First-principles data

Zn2AlO2N (Cmc21), F on O's site; r2SCAN with HSE06 band edges; E(1+/0) - E_VBM: 3.26 eV; donor ionization energy (1+/0): 0.05 eV
Ba₇Zr(BO₃)₆ (R3̄), Ho_Ba, position 3a, x/a = 0, y/b = 0, z/c = 0; r2SCAN with HSE06 band edges (remark: further charges may be stable; 4f levels left out); E(1+/0) - E_VBM: 4.47 eV; donor ionization energy (1+/0): 1.27 eV